DFT results

missing O atom at the (010) 180° domain wall of ferroelectric orthorhombic HfO$_{2}$ (space group Pca2₁), same tetragonal distortion in both domains, no polar-layer offset, q = +2, defect at nonpolar parent coordinates (0.25, 0.25, 0.25), 4-coordinate O site, 53 Å² of DW per defect; LDA on r2SCAN+rVV10 geometries (remark: not checked against measurements; the wall slides freely from some places; uncorrected for its images' field, which can attract the wall); domain-wall binding energy of the defect (positive = bound) 0.858 eV
gaseous Ta(NtBu)F, name: (tert-butylimido)fluorotantalum; ωB97X-D3(BJ); Hirshfeld charge on Ta 0.45 e; sum of Hirshfeld atomic charges over the N-t-Bu ligand -0.21 e; Hirshfeld charge on F -0.24 e